Calculated properties

Crystal & Case & Method & Remark & Impurity segregation energy with respect to the substitutional position in bulk Cu (negative = attractive) [eV] \\
\hline
grain-boundary Bi in fcc Cu (Σ17 symmetric tilt, (410) plane, [001] axis) & substituting on the most open Cu site, one solute atom per 0.79 nm² & r2SCAN & this method missed its lab check & -1.74 \\